Simulation summary

Crystal  Case  Functional  Remark  Result
Si-Si bond breaking in Si(OSiH3)(SiH3)2-SiH3 (cluster model of Si with a native oxide overlayer, etchant: HF2⁻, solvent: water)  3 further explicit waters, etchant at 1 mol/L, direct path with no adduct  ωB97M-V/SMD//B3LYP-D4  this method missed its lab check  Gibbs energy change ΔG for forming the prereaction complex from the separated reactants at 25 °C 32.8 kJ mol⁻¹; first-step activation free energy measured from the separated reactants (Si–F formation with Si–Si scission and H transfer, 25 °C) 95.3 kJ mol⁻¹; free energy at 25 °C of the bond-cleaved intermediate with a new group on the centre, relative to the isolated reactants 74.3 kJ mol⁻¹; G_rel of the product complex (25 °C, reference: infinitely separated reactants) -92.7 kJ mol⁻¹
A-type La2O3  oxygen self-interstitial (O(i)), charge +1, spin 1/2, about Ci symmetry, nucleus: La with 7 O at 2.29 to 2.73 Å, 2.58 Å from the atom with the most spin, mean of 2 alike  r2SCAN on HSE06 geometries  this charge is never the stable one  integrated spin magnetization in the atom's Voronoi volume -0.002 electrons